Simulation summary

Within PBE0-D3(BJ)//ωB97X-D3(BJ), gaseous MoMeF2 (name: difluoro(methyl)molybdenum) (remark: not checked against measurements) is found to have an ionization energy without geometry relaxation of 8.86 eV, an adiabatic IP of 8.47 eV, a vertical electron affinity (VEA) of 0.58 eV, an EA_ad of 1.01 eV and an anion vertical detachment energy of 1.88 eV.
gaseous BCl2(NEtMe) (name: dichloro(ethylmethylamino)borane) was studied in CCSD(T)//ωB97X-D3(BJ), where its ionization energy without geometry relaxation equals 9.57 eV.
Within CCSD(T)//ωB97X-D3(BJ), gaseous SF2Cl (name: chlorodifluorosulfur) (remark: not checked against measurements) is found to have an ionization energy without geometry relaxation of 10.16 eV, a vertical electron affinity (VEA) of 2.36 eV and an anion vertical detachment energy of 4.08 eV.
Within PBE0-D3(BJ)//ωB97X-D3(BJ), gaseous GaCl(NH2) (name: amidochlorogallium) (remark: not checked against measurements) is found to have an ionization energy without geometry relaxation of 8.76 eV, an adiabatic IP of 7.47 eV, a vertical electron affinity (VEA) of 1.62 eV, an EA_ad of 2.19 eV and an anion vertical detachment energy of 2.76 eV.
Within ωB97M-V//ωB97X-D3(BJ), gaseous Mo(PhEt)2 (name: bis(ethylbenzene)molybdenum) (remark: not checked against measurements) is found to have an ionization energy without geometry relaxation of 5.09 eV and an adiabatic IP of 5.11 eV.
Within PBE0-D3(BJ)//ωB97X-D3(BJ), gaseous ZrMeCl (name: chloro(methyl)zirconium) (remark: not checked against measurements; a ground state's spin is unsure; not a one-electron transition, so may not be a spectrum's first strong band) is found to have an ionization energy without geometry relaxation of 6.92 eV.
gaseous AuBr2 (name: gold dibromide) was studied in CCSD(T)//ωB97X-D3(BJ) (remark: not checked against measurements), where its ionization energy without geometry relaxation equals 9.95 eV, its vertical electron affinity (VEA) equals 4.35 eV, its EA_ad equals 4.43 eV and its anion vertical detachment energy equals 4.57 eV.
Within B2GP-PLYP-D3(BJ)//ωB97X-D3(BJ), gaseous NBr (name: nitrogen monobromide) (remark: not checked against measurements) is found to have an ionization energy without geometry relaxation of 10.89 eV, a vertical electron affinity (VEA) of 0.70 eV, an electron affinity (adiabatic, anion in loosely held pieces) of 1.28 eV and a vertical detachment energy of the anion (weakly bound fragments) of 3.20 eV.
gaseous AsMe2 (name: dimethylarsenic) was studied in PBE0-D3(BJ)//ωB97X-D3(BJ) (remark: not checked against measurements), where its ionization energy without geometry relaxation equals 7.99 eV, its vertical electron affinity (VEA) equals 0.48 eV, its EA_ad equals 0.57 eV and its anion vertical detachment energy equals 0.58 eV.
Within r²SCAN-D4//ωB97X-D3(BJ), gaseous SO2F2 (name: sulfuryl fluoride) (remark: not checked against measurements) is found to have an ionization energy without geometry relaxation of 13.03 eV, an adiabatic IP of 12.54 eV and an anion vertical detachment energy of 4.06 eV.
gaseous SiFI2 (name: fluorodiiodosilyl radical) was studied in CCSD(T)//ωB97X-D3(BJ) (remark: not checked against measurements), where its ionization energy without geometry relaxation equals 8.40 eV, its vertical electron affinity (VEA) equals 2.14 eV, its EA_ad equals 3.11 eV and its anion vertical detachment energy equals 3.62 eV.
Within r²SCAN-D4//ωB97X-D3(BJ), gaseous LaCl2(SH) (name: dichloro(sulfanyl)lanthanum) (remark: not checked against measurements) is found to have an ionization energy without geometry relaxation of 9.55 eV, an adiabatic IP of 8.74 eV, a vertical electron affinity (VEA) of 1.33 eV, an EA_ad of 1.43 eV and an anion vertical detachment energy of 1.50 eV.
Within PBE0-D3(BJ)//ωB97X-D3(BJ), gaseous AlBr3(thf) (name: tribromo(tetrahydrofuran)aluminium) (remark: not checked against measurements) is found to have an ionization energy without geometry relaxation of 9.39 eV, an adiabatic IP of 9.00 eV, an electron affinity (adiabatic, anion in loosely held pieces) of 0.38 eV and a vertical detachment energy of the anion (weakly bound fragments) of 2.93 eV.
Within CCSD(T)//ωB97X-D3(BJ), gaseous PdOBr (name: bromooxopalladium) (remark: not checked against measurements) is found to have an ionization energy without geometry relaxation of 10.11 eV, a vertical electron affinity (VEA) of 3.39 eV, an EA_ad of 3.46 eV and an anion vertical detachment energy of 3.53 eV.
Within r²SCAN-D4//ωB97X-D3(BJ), gaseous MnBr (name: manganese monobromide) (remark: not checked against measurements) is found to have an ionization energy without geometry relaxation of 7.97 eV, an adiabatic IP of 7.81 eV, a vertical electron affinity (VEA) of 1.13 eV, an EA_ad of 1.17 eV and an anion vertical detachment energy of 1.31 eV.
Within PBE0-D3(BJ)//ωB97X-D3(BJ), gaseous OsS3 (name: osmium trisulfide) (remark: not checked against measurements) is found to have an ionization energy without geometry relaxation of 9.55 eV, an adiabatic IP of 9.30 eV, a vertical electron affinity (VEA) of 2.57 eV, an EA_ad of 2.72 eV and an anion vertical detachment energy of 2.80 eV.
Within ωB97M-V//ωB97X-D3(BJ), gaseous InH2(NMe2) (name: (dimethylamido)dihydridoindium) (remark: not checked against measurements) is found to have an ionization energy without geometry relaxation of 7.84 eV, an adiabatic IP of 7.36 eV, an EA_ad of 0.43 eV and an anion vertical detachment energy of 1.18 eV.
Within ωB97M-V//ωB97X-D3(BJ), gaseous IrCp(SMe2) (name: (cyclopentadienyl)(dimethyl sulfide)iridium) (remark: not checked against measurements; a ground state's spin is unsure) is found to have an ionization energy without geometry relaxation of 6.20 eV, an adiabatic IP of 5.77 eV, a vertical electron affinity (VEA) of -0.01 eV and an EA_ad of 0.63 eV.
Within PBE0-D3(BJ)//ωB97X-D3(BJ), gaseous HfCl2(NMe2)2 (name: dichlorobis(dimethylamido)hafnium) (remark: not checked against measurements) is found to have an ionization energy without geometry relaxation of 8.34 eV, an adiabatic IP of 7.65 eV, an EA_ad of 0.14 eV and an anion vertical detachment energy of 1.13 eV.
gaseous V(CF3)Cl3 (name: trichloro(trifluoromethyl)vanadium) was studied in r²SCAN-D4//ωB97X-D3(BJ) (remark: not checked against measurements), where its ionization energy without geometry relaxation equals 9.11 eV, its adiabatic IP equals 8.96 eV, its vertical electron affinity (VEA) equals 3.12 eV, its EA_ad equals 3.67 eV and its anion vertical detachment energy equals 4.04 eV.
gaseous GaMe(NMe3) (name: methyl(trimethylamine)gallium) was studied in B2GP-PLYP-D3(BJ)//ωB97X-D3(BJ) (remark: not checked against measurements), where its ionization energy without geometry relaxation equals 6.80 eV and its adiabatic IP equals 6.28 eV.
gaseous Al(NEtMe2) (name: (ethyldimethylamine)aluminium) was studied in PBE0-D3(BJ)//ωB97X-D3(BJ) (remark: not checked against measurements), where its ionization energy without geometry relaxation equals 4.74 eV and its adiabatic IP equals 4.69 eV.
Within B2GP-PLYP-D3(BJ)//ωB97X-D3(BJ), gaseous CoClBr (name: bromochlorocobalt) (remark: not checked against measurements) is found to have an ionization energy without geometry relaxation of 10.74 eV, an adiabatic IP of 10.71 eV, a vertical electron affinity (VEA) of 2.78 eV, an EA_ad of 2.81 eV and an anion vertical detachment energy of 2.91 eV.
gaseous ZnH(NEt2) (name: (diethylamido)hydridozinc) was studied in r²SCAN-D4//ωB97X-D3(BJ) (remark: not checked against measurements), where its ionization energy without geometry relaxation equals 7.39 eV and its adiabatic IP equals 7.21 eV.
gaseous YCl2(OiPr) (name: dichloro(isopropoxo)yttrium) was studied in r²SCAN-D4//ωB97X-D3(BJ) (remark: not checked against measurements), where its ionization energy without geometry relaxation equals 9.53 eV, its adiabatic IP equals 9.08 eV, its vertical electron affinity (VEA) equals 1.05 eV, its EA_ad equals 1.17 eV and its anion vertical detachment energy equals 1.33 eV.
Within B2GP-PLYP-D3(BJ)//ωB97X-D3(BJ), gaseous TaF4(OiPr) (name: tetrafluoro(isopropoxo)tantalum) (remark: not checked against measurements) is found to have an ionization energy without geometry relaxation of 12.00 eV, an adiabatic IP of 10.30 eV, an EA_ad of 0.68 eV and an anion vertical detachment energy of 1.92 eV.
Within ωB97M-V//ωB97X-D3(BJ), gaseous WOCl2 (name: dichlorooxotungsten) (remark: not checked against measurements; a ground state's spin is unsure) is found to have an ionization energy without geometry relaxation of 9.09 eV, an adiabatic IP of 8.79 eV, a vertical electron affinity (VEA) of 1.96 eV and an EA_ad of 2.02 eV.
gaseous Si(NH2)(NMe2) (name: amido(dimethylamido)silicon) was studied in CCSD(T)//ωB97X-D3(BJ) (remark: not checked against measurements), where its ionization energy without geometry relaxation equals 8.51 eV and its adiabatic IP equals 7.95 eV.
gaseous GeCl2(C2H4) (name: dichloro(ethylene)germanium) was studied in r²SCAN-D4//ωB97X-D3(BJ) (remark: not checked against measurements), where its ionization energy without geometry relaxation equals 9.31 eV, its adiabatic IP equals 8.65 eV, its vertical electron affinity (VEA) equals 0.58 eV, its EA_ad equals 1.59 eV and its anion vertical detachment energy equals 2.56 eV.
gaseous Hacac (name: acetylacetone (enol)) was studied in ωB97M-V//ωB97X-D3(BJ), where its ionization energy without geometry relaxation equals 9.05 eV and its adiabatic IP equals 8.68 eV.
gaseous SiH(OEt) (name: ethoxohydridosilicon) was studied in B2GP-PLYP-D3(BJ)//ωB97X-D3(BJ) (remark: not checked against measurements), where its ionization energy without geometry relaxation equals 8.76 eV, its adiabatic IP equals 8.16 eV, its vertical electron affinity (VEA) equals 0.12 eV, its EA_ad equals 0.30 eV and its anion vertical detachment energy equals 0.42 eV.
Within CCSD(T)//ωB97X-D3(BJ), gaseous Si3H8 (name: trisilane) is found to have an ionization energy without geometry relaxation of 10.06 eV and an adiabatic IP of 9.23 eV.